Calculated properties

According to DD-PBE0 on HSE06 geometries, S on C's site next to Ti on Si's site in 4H-SiC (P63mc) (4H polytype, charge +1, spin 1/2, on the quasi-cubic site of C and the quasi-cubic site of Si, about Cs symmetry, nucleus: Si with 4 C at 1.84 to 1.94 Å, 2.7 Å from the atom with the most spin, mean of 2 alike) (remark: not fully relaxed; the isotropic part lacks core polarization) has an isotropic hyperfine constant a(²⁹Si) of -23.5 MHz and a ²⁹Si anisotropic hyperfine parameter b (with A∥ = a + 2b) of -0.91 MHz.
According to PBEsol on HSE06 geometries, a sulfur–vacancy defect pair (S(O)–Vac(O)) in α-quartz SiO2 (charge -1, spin 1/2, about C1 symmetry, nucleus: Si with 2 O at 1.66 to 1.69 Å, 1 S at 2.15 Å and 1 Si at 2.37 Å, with the most spin) (remark: a lower, rearranged state exists; the isotropic part lacks core polarization) has an isotropic hyperfine constant a(²⁹Si) of -566 MHz and a ²⁹Si anisotropic hyperfine parameter b (with A∥ = a + 2b) of -22.1 MHz.
According to PBEsol on HSE06 geometries, an yttrium–yttrium defect pair (Y(Zr)–Y(Zr)) in zircon-type ZrSiO4 (charge -1, spin 1/2, about Cs symmetry, nucleus: Si with 4 O at 1.58 to 1.68 Å, 1.68 Å from the atom with the most spin) (remark: the isotropic part lacks core polarization) has an isotropic hyperfine constant a(²⁹Si) of 18.8 MHz and a ²⁹Si anisotropic hyperfine parameter b (with A∥ = a + 2b) of -0.47 MHz.
At the DD-PBE0 on HSE06 geometries level, a gold–manganese defect pair (Au(Si)–Mn(i)) in diamond cubic Si (charge +1, spin 3/2, about C3v symmetry, nucleus: Si with 4 Si at 2.34 to 2.35 Å, 4.84 Å from the atom with the most spin, mean of 3 alike) (remark: may be spin-contaminated; sensitive to the k-mesh; the isotropic part lacks core polarization) shows an isotropic hyperfine constant a(²⁹Si) of -8.03 MHz and a ²⁹Si anisotropic hyperfine parameter b (with A∥ = a + 2b) of -0.87 MHz.
At the DD-PBE0 on HSE06 geometries level, B on Ge's site next to interstitial F in zinc-blende SiGe (F-43m) (an ordered alloy, charge -1, spin 1/2, about Cs symmetry, nucleus: Si with 4 Ge at 2.35 to 2.40 Å, 2.35 Å from the atom with the most spin) (remark: this charge is never the stable one; probably depends on the cell's size; the isotropic part lacks core polarization) shows an isotropic hyperfine constant a(²⁹Si) of -55.3 MHz and a ²⁹Si anisotropic hyperfine parameter b (with A∥ = a + 2b) of -1.33 MHz.
According to DD-PBE0 on HSE06 geometries, a bismuth-on-silicon substitution (Bi(Si)) in sinoite (Si2N2O) (charge 0, spin 1/2, about C1 symmetry, nucleus: Si with 1 O at 1.63 Å and 3 N at 1.68 to 1.72 Å, 4.67 Å from the atom with the most spin) (remark: the isotropic part lacks core polarization) has an isotropic hyperfine constant a(²⁹Si) of 9.94 MHz and a ²⁹Si anisotropic hyperfine parameter b (with A∥ = a + 2b) of -0.66 MHz.
At the HSE06 level, Pb on Si's site in β-Si3N4 (P63/m) (charge -1, spin 1/2, about Cs symmetry, nucleus: Si with 4 N at 1.65 to 1.76 Å, 3.04 Å from the atom with the most spin, mean of 2 alike) (remark: this charge is never the stable one; the isotropic part lacks core polarization) shows an isotropic hyperfine constant a(²⁹Si) of 8.46 MHz and a ²⁹Si anisotropic hyperfine parameter b (with A∥ = a + 2b) of -0.73 MHz.
At the DD-PBE0 on HSE06 geometries level, a magnesium–silicon defect pair (Mg(Al)–Si(Al)) in w-AlN (charge +1, spin 1/2, about C1 symmetry, nucleus: Si with 4 N at 1.74 to 1.79 Å, part of the defect, 3.78 Å from the atom with the most spin) (remark: the isotropic part lacks core polarization) shows an isotropic hyperfine constant a(²⁹Si) of 1.00 MHz and a ²⁹Si anisotropic hyperfine parameter b (with A∥ = a + 2b) of -0.23 MHz.